DFT results

compound & case & theory & remark & defect binding energy at the domain wall, where positive values favor binding [eV] & energy difference between the two domains (absolute value) [eV] \\
\hline
wurtzite AlN with Lu replacing Al at the 180° domain wall on (10-10) & the zigzag inversion boundary IDB*, charge 0, one defect per 185 Å² of wall & HSE06 on r2SCAN+rVV10 geometries & not checked against measurements & 0.064 & 0.000 \\